Simulation summary

Calculations on Ti$_{3}$Si$_{4}$C$_{7}$ [R3m] with SevenNet-0 (machine-learned potential) yield a shear modulus (Hill average) of 51.88 GPa, a Young's modulus (Hill average) of 143.2 GPa, an elastic constant C11 of 311.2 GPa, an elastic constant C12 of 150.6 GPa, an elastic constant C13 of 130.2 GPa and an elastic constant C33 of 339.6 GPa.

With MACE-MPA-0 (machine-learned potential), we obtain for MgIn$_{2}$TiO$_{6}$ [R3] a shear modulus (Hill average) of 66.58 GPa, a Young's modulus (Hill average) of 173.4 GPa, an elastic constant C11 of 261.8 GPa, an elastic constant C12 of 123.5 GPa, an elastic constant C13 of 86.11 GPa and an elastic constant C33 of 214.8 GPa.

With rVV10, we obtain for In$_{3}$GaTe$_{2}$Se$_{2}$ [R3m] a shear modulus (Hill average) of 13.19 GPa, a Young's modulus (Hill average) of 33.93 GPa, an elastic constant C11 of 55.79 GPa, an elastic constant C12 of 18.73 GPa, an elastic constant C13 of 14.63 GPa and an elastic constant C33 of 36.61 GPa.

With MACE-MPA-0 (machine-learned potential), we obtain for Na2CdSiSe4 [I-42m] a shear modulus (Hill average) of 5.36 GPa, a Young's modulus (Hill average) of 15.05 GPa, an elastic constant C11 of 30.73 GPa, an elastic constant C12 of 24.84 GPa, an elastic constant C13 of 11.91 GPa and an elastic constant C33 of 84.10 GPa.

Calculations on ZrGaInAl [Pmmm] with PET-MAD-S 1.6 (machine-learned potential) (remark: doubtful: it relaxed to a cell whose proportions differ from the given one's by over 8%) yield a shear modulus (Hill average) of 36.43 GPa, a Young's modulus (Hill average) of 95.66 GPa, a Poisson's ratio (Hill average) of 0.313, a longitudinal speed of sound in a polycrystal of 4.474 km/s, a transverse speed of sound in a polycrystal of 2.334 km/s and an elastic Debye temperature of 292.4 K.

With PET-OMAD-S (machine-learned potential), we obtain for BaCd2C3N6 [C2/m] a shear modulus (Hill average) of 20.81 GPa, a Young's modulus (Hill average) of 57.15 GPa, a highest zone-centre vibration of the computed cell of 2021 cm⁻¹, an energy of mixing from CdCN2 and BaCN2 in the R-3m structure of 6.922 meV/atom, a Poisson's ratio (Hill average) of 0.373 and a longitudinal speed of sound in a polycrystal of 4.774 km/s.

With MACE-MPA-0 (machine-learned potential), we obtain for In2AlGa3N6 [P1] a shear modulus (Hill average) of 79.85 GPa, a Young's modulus (Hill average) of 202.9 GPa, a Poisson's ratio (Hill average) of 0.271, a Vickers hardness (empirical estimate) of 12.06 GPa, a longitudinal speed of sound in a polycrystal of 6.522 km/s and a transverse speed of sound in a polycrystal of 3.657 km/s.

With PET-OMat-S (machine-learned potential), we obtain for IrPdSi2 [Pmn21] a shear modulus (Hill average) of 86.04 GPa, a Young's modulus (Hill average) of 223.4 GPa, a Poisson's ratio (Hill average) of 0.298, a longitudinal speed of sound in a polycrystal of 5.475 km/s, a transverse speed of sound in a polycrystal of 2.937 km/s and an elastic Debye temperature of 398.0 K.

Calculations on In4PAsSb2 [P-4m2] with PBEsol yield a shear modulus (Hill average) of 22.72 GPa, a Young's modulus (Hill average) of 59.23 GPa, an elastic constant C11 of 84.68 GPa, an elastic constant C12 of 26.50 GPa, an elastic constant C13 of 39.88 GPa and an elastic constant C33 of 70.26 GPa.

With Stillinger-Weber (force field), we obtain for CdZn$_{3}$SeTe$_{3}$ [Amm2] a shear modulus (Hill average) of 26.07 GPa, a Young's modulus (Hill average) of 68.81 GPa, a Poisson's ratio (Hill average) of 0.320, a longitudinal speed of sound in a polycrystal of 4.161 km/s, a transverse speed of sound in a polycrystal of 2.142 km/s and an elastic Debye temperature of 234.8 K.

With PET-MAD-S 1.6 (machine-learned potential), we obtain for Fr2CdTe2 [Ibam] a shear modulus (Hill average) of 7.55 GPa, a Young's modulus (Hill average) of 19.17 GPa, a Poisson's ratio (Hill average) of 0.270, a longitudinal speed of sound in a polycrystal of 2.064 km/s, a transverse speed of sound in a polycrystal of 1.158 km/s and an elastic Debye temperature of 105.5 K.

Calculations on Be2Zn2Te3S [Pm] with SevenNet-l3i5+D3(BJ) (machine-learned potential) yield a shear modulus (Hill average) of 23.68 GPa, a Young's modulus (Hill average) of 61.77 GPa, a highest zone-centre vibration of the computed cell of 473.2 cm⁻¹, an energy of mixing from BeZnTe2 and BeZnS2 in the Pmn21 structure of 56.61 meV/atom, a Poisson's ratio (Hill average) of 0.304 and a longitudinal speed of sound in a polycrystal of 4.045 km/s.

Calculations on Y$_{2}$Au$_{3}$Si [R-3m] with PET-OMat-S (machine-learned potential) yield a shear modulus (Hill average) of 35.32 GPa, a Young's modulus (Hill average) of 94.61 GPa, an elastic constant C11 of 150.6 GPa, an elastic constant C12 of 89.90 GPa, an elastic constant C13 of 61.23 GPa and an elastic constant C33 of 157.9 GPa.

With PET-OMat-S+D3(BJ) (machine-learned potential), we obtain for BeZn$_{3}$S$_{2}$Te$_{2}$ [Amm2] a shear modulus (Hill average) of 30.83 GPa, a Young's modulus (Hill average) of 79.21 GPa, a highest zone-centre vibration of the computed cell of 468.5 cm⁻¹, a Poisson's ratio (Hill average) of 0.285, a longitudinal speed of sound in a polycrystal of 4.552 km/s and a transverse speed of sound in a polycrystal of 2.498 km/s.

With PET-MAD-S 1.6 (machine-learned potential), we obtain for GaAl$_{4}$P$_{2}$As$_{3}$ [Imm2] a shear modulus (Hill average) of 42.83 GPa, a Young's modulus (Hill average) of 107.0 GPa, a Poisson's ratio (Hill average) of 0.250, a Vickers hardness (empirical estimate) of 6.468 GPa, a longitudinal speed of sound in a polycrystal of 6.038 km/s and a transverse speed of sound in a polycrystal of 3.488 km/s.

Calculations on Zr$_{2}$Ge [I4/mcm] with PET-OMat-S (machine-learned potential) yield a shear modulus (Hill average) of 84.02 GPa, a Young's modulus (Hill average) of 204.3 GPa, an elastic constant C11 of 212.9 GPa, an elastic constant C12 of 62.87 GPa, an elastic constant C13 of 71.94 GPa and an elastic constant C33 of 242.7 GPa.

Calculations on Li2AgSn [F-43m] with PET-OMAD-S (machine-learned potential) yield a shear modulus (Hill average) of 22.21 GPa, a Young's modulus (Hill average) of 58.35 GPa, an elastic constant C11 of 61.35 GPa, an elastic constant C12 of 47.50 GPa, an elastic constant C44 of 45.91 GPa and a Poisson's ratio (Hill average) of 0.313.

With PET-OMAD-S (machine-learned potential), we obtain for Mg$_{4}$Cu$_{3}$In [P4/mmm] (remark: doubtful: it relaxed to a cell whose proportions differ from the given one's by over 8%) a shear modulus (Hill average) of 26.26 GPa, a Young's modulus (Hill average) of 69.10 GPa, an elastic constant C11 of 107.7 GPa, an elastic constant C12 of 21.87 GPa, an elastic constant C13 of 58.76 GPa and an elastic constant C33 of 69.30 GPa.

Calculations on Rb2LaBiS4 [P2/m] with CAM-B3LYP yield a shear modulus (Hill average) of 24.24 GPa, a Young's modulus (Hill average) of 60.67 GPa, a highest zone-centre vibration of the computed cell of 264.0 cm⁻¹, a Poisson's ratio (Hill average) of 0.252, a longitudinal speed of sound in a polycrystal of 4.054 km/s and a transverse speed of sound in a polycrystal of 2.336 km/s.

With Stillinger-Weber (force field), we obtain for HgZn$_{3}$STe$_{3}$ [Amm2] a shear modulus (Hill average) of 21.10 GPa, a Young's modulus (Hill average) of 56.46 GPa, a Poisson's ratio (Hill average) of 0.338, a longitudinal speed of sound in a polycrystal of 3.742 km/s, a transverse speed of sound in a polycrystal of 1.852 km/s and an elastic Debye temperature of 205.3 K.

With PET-MAD-S 1.6 (machine-learned potential), we obtain for Mg2PtZn [P4/mmm] a shear modulus (Hill average) of 41.50 GPa, a Young's modulus (Hill average) of 108.0 GPa, a Poisson's ratio (Hill average) of 0.301, a longitudinal speed of sound in a polycrystal of 4.270 km/s, a transverse speed of sound in a polycrystal of 2.279 km/s and an elastic Debye temperature of 300.4 K.

With MACE-MPA-0 (machine-learned potential), we obtain for Ti$_{3}$Ru$_{4}$Ta [Pmmm] a shear modulus (Hill average) of 82.66 GPa, a Young's modulus (Hill average) of 221.3 GPa, a Poisson's ratio (Hill average) of 0.339, a longitudinal speed of sound in a polycrystal of 5.771 km/s, a transverse speed of sound in a polycrystal of 2.849 km/s and an elastic Debye temperature of 387.4 K.

With PET-OMat-S (machine-learned potential), we obtain for NbWIrCu [Pmm2] a shear modulus (Hill average) of 87.25 GPa, a Young's modulus (Hill average) of 232.8 GPa, a Poisson's ratio (Hill average) of 0.334, a longitudinal speed of sound in a polycrystal of 4.904 km/s, a transverse speed of sound in a polycrystal of 2.447 km/s and an elastic Debye temperature of 330.2 K.

Calculations on Ta$_{3}$NbC$_{2}$N$_{2}$ [Pmm2] with PET-OMat-S (machine-learned potential) yield a shear modulus (Hill average) of 177.4 GPa, a Young's modulus (Hill average) of 445.7 GPa, a Poisson's ratio (Hill average) of 0.256, a longitudinal speed of sound in a polycrystal of 6.542 km/s, a transverse speed of sound in a polycrystal of 3.747 km/s and an elastic Debye temperature of 552.4 K.

Calculations on MgZn$_{3}$SeTe$_{3}$ [R3m] with PET-MAD-S 1.6 (machine-learned potential) yield a shear modulus (Hill average) of 21.52 GPa, a Young's modulus (Hill average) of 56.08 GPa, an elastic constant C11 of 83.07 GPa, an elastic constant C12 of 32.76 GPa, an elastic constant C13 of 27.23 GPa and an elastic constant C33 of 86.10 GPa.

Calculations on RhCu$_{5}$ [R32] with PET-OMAD-S (machine-learned potential) yield a shear modulus (Hill average) of 51.70 GPa, a Young's modulus (Hill average) of 140.9 GPa, an elastic constant C11 of 249.1 GPa, an elastic constant C12 of 155.6 GPa, an elastic constant C13 of 110.0 GPa and an elastic constant C33 of 293.6 GPa.

Calculations on MoTiSi3C5 [P3m1] with PET-OMat-S (machine-learned potential) yield a shear modulus (Hill average) of 82.11 GPa, a Young's modulus (Hill average) of 214.8 GPa, an elastic constant C11 of 320.7 GPa, an elastic constant C12 of 99.08 GPa, an elastic constant C13 of 116.7 GPa and an elastic constant C33 of 376.6 GPa.

Calculations on KNaCa$_{2}$F$_{2}$Br$_{4}$ [Amm2] with PBEsol yield a shear modulus (Hill average) of 10.24 GPa, a Young's modulus (Hill average) of 27.04 GPa, a Poisson's ratio (Hill average) of 0.320, a longitudinal speed of sound in a polycrystal of 3.530 km/s and a transverse speed of sound in a polycrystal of 1.816 km/s.

With PET-OMat-S (machine-learned potential), we obtain for CuSn$_{2}$Sb [R-3m] a shear modulus (Hill average) of 16.35 GPa, a Young's modulus (Hill average) of 44.70 GPa, an elastic constant C11 of 83.65 GPa, an elastic constant C12 of 43.89 GPa, an elastic constant C13 of 45.28 GPa and an elastic constant C33 of 69.98 GPa.

With PET-MAD-S 1.6 (machine-learned potential), we obtain for TiAl$_{2}$Si$_{2}$ [P-3m1] a shear modulus (Hill average) of 28.29 GPa, a Young's modulus (Hill average) of 78.28 GPa, an elastic constant C11 of 144.6 GPa, an elastic constant C12 of 121.3 GPa, an elastic constant C13 of 69.27 GPa and an elastic constant C33 of 199.0 GPa.

Calculations on PbGe$_{3}$O$_{8}$ [P2/m] with PET-MAD-S 1.6 (machine-learned potential) yield a shear modulus (Hill average) of 104.1 GPa, a Young's modulus (Hill average) of 267.4 GPa, a Poisson's ratio (Hill average) of 0.285, a longitudinal speed of sound in a polycrystal of 6.866 km/s, a transverse speed of sound in a polycrystal of 3.767 km/s and an elastic Debye temperature of 572.1 K.

Calculations on La$_{7}$YSe$_{12}$ [C2] with PET-OMAD-S (machine-learned potential) yield a shear modulus (Hill average) of 11.66 GPa, a Young's modulus (Hill average) of 31.26 GPa, a highest zone-centre vibration of the computed cell of 204.0 cm⁻¹, an energy of mixing from La2Se3 and Y2Se3 in the Fddd structure of -2.419 meV/atom, a Poisson's ratio (Hill average) of 0.340 and a longitudinal speed of sound in a polycrystal of 3.120 km/s.